DFT results

Formula; Space group; Theory; Pressure coefficient dω/dp of the highest optical phonon [cm-1/GPa]; Mode gamma of the highest-energy phonon; Lowest mode Grüneisen parameter γi, excluding modes below 50 cm-1; Bulk modulus [GPa]
MnSc2S4; Fd-3m; DFT (r2SCAN); 7.3; 1.54; -1.0; 76
FeCoP; Pnma; DFT (r2SCAN); 2.9; 1.09; 1.09; 182
Ta3B4; Immm; DFT (r2SCAN); 4.0; 1.59; 1.32; 308
BaRu4Sb12; Im-3; DFT (r2SCAN); 5.1; 2.31; 0.0; 100